Calculated properties

[r2SCAN+rVV10] orthorhombic Cs₂GeBrCl₃ (Aem2): formation energy = -1.70 eV per atom
[r2SCAN+rVV10] La2Ni2I (P63/mmc): lowest optical vibration at Γ = -38 cm⁻¹, highest vibration at Γ, without the longitudinal shift = 219 cm⁻¹
[HSE06] trigonal MgBe₂N₂ (P3̄m1): theoretical least direct gap = 6.63 eV, density = 3.11 g/cm³, energy above competing phases = -96 meV/atom
[r2SCAN with independent particles and HSE06's gap] tetragonal BaCu₂O₂ (I4₁/amd): electronic permittivity by independent particles = 5.00, spread of the onset of absorption between polarisations = 0.70 eV, limiting solar efficiency of a film 500 nm thick = 7.2 %, absorption coefficient at 589 nm = 0.00 per μm
[r2SCAN with spin-orbit coupling] Te3S (P3121): spin splitting at the valence edge in r2SCAN = 190 meV, spin splitting at the conduction edge in r2SCAN = 35 meV, Rashba coefficient of the conduction edge in r2SCAN = 0.29 eV Å, share of the conduction edge's spins on one axis in r2SCAN = 76 %, overall share of the conduction edge's spins on one axis in r2SCAN = 41 %
[r2SCAN+rVV10] trigonal Ag₂CeBr₆ (P3̄1m): density = 5.26 g/cm³, energy above competing phases = 0 meV/atom, cohesive energy = 3.35 eV/atom
[r2SCAN+rVV10 with independent particles and HSE06's gap, where absorption reaches 1 per μm] monoclinic RbAuBr₂Cl (C2/m) (remark: by direct transitions alone, 0.09 eV above the indirect gap): photon energy at which absorption reaches 1 per μm = 0.84 eV
[r2SCAN] ThCr2Si2-type SrCo2P2 (I4/mmm) (remark: the magnetic order is undecided): largest atomic moment = 0.59 μB, magnetisation = 0.16 T, size of the spin polarisation at Fermi level = 29 %, lead of parallel spins over the best other order = 2 meV per magnetic atom
[r2SCAN] LaB5O9 (P21/c): formation energy = -2.86 eV per atom
[r2SCAN] orthorhombic barium zinc oxide (Cmcm): density = 5.27 g/cm³, energy above competing phases = 193 meV/atom, cohesive energy = 4.37 eV/atom
[r2SCAN] monoclinic Sb₅Te₄ (C2/m), NSP calculation: density = 6.09 g/cm³, cohesive energy = 2.51 eV/atom, states at Fermi level = 0.027 per eV per atom
[r2SCAN] trigonal Ra₂PdPt (P3̄m1): density = 9.55 g/cm³, energy above competing phases = -1 meV/atom, cohesive energy = 3.81 eV/atom, states at Fermi level = 0.21 per eV per atom